Task: estimate the r2SCAN+rVV10 result for a parallel-plate capacitor of wurtzite-type AlN(0001) with both Mo(110) plates grounded (6 cation planes thick, bcc Mo strained to fit the film, abrupt single-domain model, at the interface that the polarization points away from) (remark: not checked against measurements).
Answer: areal density of contacts from the film's N to the electrode's Mo 21.6 per nm², shortest length of contacts from the film's N to the electrode's Mo 2.15 Å, mean length of contacts from the film's N to the electrode's Mo 2.39 Å, areal density of contacts from the film's Al to the electrode's Mo 21.6 per nm², shortest length of contacts from the film's Al to the electrode's Mo 2.73 Å and mean length of contacts from the film's Al to the electrode's Mo 2.97 Å